mBEEF run on ScCu5 (P6/mmm) finished: formation energy = -0.18 eV/atom
MS-PBEl run on BeCdZn2Se4 (R3m) finished: volume = 23.2 Å³/atom